Simulation summary

BiGaO3 (Imma) by DFT (PBE) (remark: doubtful: it includes the strain energy of another functional's geometry) -> ΔHf -1.38 eV/atom
Nd2O2Se (P-3m1) by r2SCAN+D3(BJ) -> ΔHf -3.38 eV/atom
Cu2PdSn (Fm-3m) by DFT (r2SCAN) (remark: doubtful) -> ΔHf -0.12 eV/atom
Zn5SSe3Te (Imm2) by DFT (LDA) (remark: doubtful: it includes the strain energy of another functional's geometry) -> ΔHf -0.60 eV/atom
InSbSe4 (Cmmm) by DFT (PBEsol) -> ΔHf -0.04 eV/atom
Ge2SSe7Sn2 (Cm) by PET-MAD-S 1.6+D3(BJ) (machine-learned potential) -> ΔHf -0.30 eV/atom
ThCr2Si2-type Co2LaSi2 by DFT (PBE) -> ΔHf -0.73 eV/atom
C2SiTi (Pm) by DFT (r2SCAN) (remark: doubtful: it includes the strain energy of another functional's geometry) -> ΔHf -0.25 eV/atom
AlAsGaN (Pmm2) by PBE+D3(BJ) -> ΔHf -0.38 eV/atom
Ag2Cu3InSn2 (Pm) by DFT (r2SCAN) -> ΔHf 0.10 eV/atom
NW (P63mc) by DFT (LDA) (remark: doubtful: it includes the strain energy of another functional's geometry) -> ΔHf -0.66 eV/atom [experiment: NW (phase not stated): formation enthalpy = -24 kJ/mol, or -0.124 eV/atom]
CSi9 (I-4) by SevenNet-0 (machine-learned potential) -> ΔHf 0.12 eV/atom